Computed values

Compound & Symmetry & System & Functional & Remark & Result & lab value \\
\hline
Lu$_{3}$SbO$_{7}$ & Cmcm & - & r2SCAN meta-GGA & - & volume 12.6 Å³/atom & - \\
Al9 Co2 Na1 & P6/mmm, No. 191 & (10-10) face, no spin & r2SCAN meta-GGA & - & surface energy 1.27 J/m2 & - \\
SrTeO4 & Pbcn & (010) surface & r2SCAN+rVV10 & about 1.4 eV more on a face of like energy & semilocal electron affinity 2.70 eV; semilocal ionisation energy 5.92 eV & - \\
stannite Cu$_{2}$BeSnS$_{4}$ & - & - & an optimally tuned hybrid (PBE-based, with a spin-orbit correction) & - & calculated excess of the least direct gap over the band gap, by the optimally tuned hybrid 0.00 eV & - \\
Er$_{2}$(SeO$_{3}$)$_{3}$ & P$\bar{1}$ & - & r2SCAN meta-GGA & - & density 6.01 g/cm³; energy above competing phases 10 meV/atom & - \\
Sc$_{2}$Hg$_{3}$In$_{3}$ intermetallic & Pmmm & - & r2SCAN+rVV10 & - & volume 21.5 Å³/atom & - \\
Ti4N3 & C2/m & (31-1) surface, slab: large & RPBE & - & adsorption energy of O by RPBE -2.288 eV & - \\
LaPa$_{2}$O$_{6}$ (lanthanum protactinium oxide) & Immm & - & HSE06 hybrid DFT & - & calculated band gap 0.00 eV & - \\
ZrCr$_{5}$P$_{3}$ (zirconium chromium phosphide) & P2$_{1}$/m & (211) surface plane & r2SCAN meta-GGA & - & surface energy 1.41 J/m2 & - \\
Fe2WO6 & Pbcn & - & r2SCAN+U & - & largest atomic moment 3.96 μB; magnetisation 0.00 T; lead of parallel spins over the best other order -97 meV per magnetic atom & - \\
TiNb2Te6 & C2/m & - & rev-vdW-DF2 & - & formation energy -0.52 eV/atom & - \\
Hf$_{3}$Al$_{3}$C$_{5}$ (hafnium aluminum carbide) & P6$_{3}$/mmc & - & r2SCAN+rVV10 & - & shear modulus 176 GPa; Young's modulus 416 GPa & - \\
LaVGe$_{3}$ (lanthanum vanadium germanide) & P6$_{3}$/mmc & - & r2SCAN+rVV10 & - & largest atomic moment 1.53 μB; magnetisation 0.00 T; size of the spin polarisation at Fermi level 0.00 %; lead of parallel spins over the best other order -129 meV per magnetic atom & - \\
HgZn$_{2}$Se$_{3}$ (mercury zinc selenide) & Cc & antimony-for-selenium substitution & r2SCAN+rVV10, against HSE06's band edges & - & defect's acceptor level, above the valence-band top 0.66 eV; defect's deepest level, from the nearer band edge 0.66 eV & - \\
Cs24Cr7MoO28 & P1 & - & HSE06 hybrid DFT & - & formation energy -1.69 eV/atom & - \\
NdVO3 & P21/m & (112) surface & r2SCAN+U & with the H2O split & adsorption energy of H2O on a metal or metalloid ion -1.80 eV; adsorption energy of H2O on a metal or metalloid ion less that of NH3 -0.53 eV & - \\
Hf$_{2}$TaMn$_{3}$ intermetallic & P6$_{3}$/mmc & - & r2SCAN+rVV10 & - & energy of the cheapest swap of two unlike atoms 0.30 eV & - \\
Mg3Se2S & Cc & Mo on Mg's site & r2SCAN+rVV10, against HSE06's band edges & - & defect's donor level, below the conduction-band bottom 1.60 eV; defect's acceptor level, above the valence-band top 3.12 eV; defect's deepest level, from the nearer band edge 1.60 eV & - \\
VNiSi (vanadium nickel silicide) & Pnma & - & r2SCAN meta-GGA & - & calculated band gap 0.00 eV & - \\
SrBi$_{2}$Te$_{4}$ (strontium bismuth telluride) & R$\bar{3}$m & - & HSE06 hybrid DFT & - & magnetic moment 0.00 μB/atom & - \\
L12 Ni$_{3}$Ga & - & - & OFR2 & - & magnetic moment 0.21 μB/atom & Ni3Ga (Pm-3m): saturation moment per atom 0.029 μB (doped with 0.1 at.% Fe; printed per Fe atom, magnetization) \\
tetragonal Ho1 Ni2 Si3 & I4/mmm, No. 139 & - & r2SCAN meta-GGA & - & elongation of the equilibrium shape 1.15; flatness of the equilibrium shape 1; mean surface energy of the equilibrium shape 1.68 J/m²; formation energy of a 5 nm particle -0.524 eV per atom; sphericity of the equilibrium shape 0.93 & - \\
CaAg$_{2}$Bi$_{2}$ intermetallic & Cmcm & (010) surface plane & r2SCAN+rVV10 & - & surface energy 0.60 J/m2 & - \\
Cu$_{3}$In$_{3}$O$_{8}$ (copper indium oxide) & C2/m & - & r2SCAN meta-GGA & - & density 6.56 g/cm³; energy above competing phases 118 meV/atom; cohesive energy 4.18 eV/atom; states at Fermi level 0.10 per eV per atom & - \\